Ti3WSi8 (Amm2) (-1% uniaxial strain along [100]) was studied in PBE, where its volume equals 14.3 Å³/atom.
Within PBE, HfVNiSi₄ (Cmcm, no. 63) is found to have a volume of 14.2 Å³/atom.
Within PBEsol, Pt₄Pd₃NiSi₈ (Pm, no. 6) (+3% biaxial strain in the (001) plane, other dimensions held) is found to have a density of states within about 0.4 eV of the Fermi level of 0.293 states/eV per atom and a mean in-plane stress, positive in tension of 10.49 GPa.
Within vdW-DF2, Si₂GeO₆ (C222, no. 21) (+1.5% biaxial strain in the (001) plane) (remark: doubtful) is found to have a hole mass (harmonic mean over directions) of 2.801 m_e.
YInN₂ (P4/nmm, no. 129) (+1.6% uniaxial strain along [110]) was studied in PBE, where its energy relative to the unstrained cell equals 2.060 meV/atom and its uniaxial stress, positive in tension equals 2.988 GPa.
Within revPBE, HfTi₆N₇ (C2/m, no. 12) (-2.4% uniaxial strain along [001]) is found to have a density of states within about 0.4 eV of the Fermi level of 0.399 states/eV per atom.
Within LDA, ordered In₀.₅Ga₀.₅AlO₃ (R3, no. 146) (-3% uniaxial strain along [11-20]) (remark: doubtful) is found to have a hole mass (harmonic mean over directions) of 2.157 m_e.
Within PBE, 8H-ZnS (P63mc) is found to have a lattice constant a of 3.846 Å, a lattice constant c of 25.15 Å, a density of 4.019 g/cm³, a mean distance to the nearest neighbour of 2.355 Å, a shortest distance from Zn to its first shell of neighbours of 2.355 Å and a longest distance from Zn to its first shell of neighbours of 2.360 Å. Experimentally, it has a = 3.82, c = 24.96 Å (8H). Experimentally, ZnS (wurtzite, P63mc) has a density of 4.102 g/cm³.